DFT results

Within MACE-MPA-0 (machine-learned potential), Cs2Sn2Cl5I in Amm2 (+1% biaxial strain in the (001) plane) is found to have an energy relative to the unstrained cell of 1.006 meV/atom and a mean in-plane stress, positive in tension of 0.404 GPa.
Within DFT (PBEsol), MnVF6 in #148 is found to have a net moment of 0.75 μB/atom.